- monoclinic Pb2HgO2BrCl (Cm): r2SCAN meta-GGA hole effective mass at 5° from the a* axis 1.0 m_e, hole effective mass at 5 degrees from the crystallographic c direction 1.1 m_e, m*_h,b 1.3 m_e
- monoclinic (NH4)3P3O6N3H3·H2O (P21): r2SCAN+rVV10 m*_h,b 7.0 m_e, hole effective mass along c 12 m_e
- rhombohedral barium aluminum tantalum sulfide (Ba2AlTaS6) (R-3m): r2SCAN meta-GGA effective mass of holes in the a–b plane 0.56 m_e, hole effective mass along c 1.2 m_e
- monoclinic indium tantalum oxide (InTaO3) (C2/m): r2SCAN meta-GGA m*_h,b 1.2 m_e, hole effective mass at 2° from the a* axis 2.7 m_e, hole effective mass at 2 degrees from the crystallographic c direction 7.6 m_e
- orthorhombic cesium beryllium selenide (Cs2BeSe2) (Cmmm): r2SCAN+rVV10 hole effective mass along c 0.63 m_e, m*_h,b 4.2 m_e, hole mass along the a-axis 5.5 m_e
- rhombohedral thallium mercury uranium iodide (TlHg2UI6) (R-3): r2SCAN+U effective mass of holes in the a–b plane 4.2 m_e, hole effective mass along c 6.0 m_e
- monoclinic cesium rubidium gallium oxide (CsRb2GaO3) (C2/m): r2SCAN meta-GGA hole effective mass at 12° from [101] 7.8 m_e, hole effective mass at 16° from [10−1] 12 m_e, m*_h,b 22 m_e
- tetragonal cesium rubidium telluride (Cs3RbTe2) (P-4m2): r2SCAN+rVV10 effective mass of holes in the a–b plane 3.9 m_e, hole effective mass along c 2.2 m_e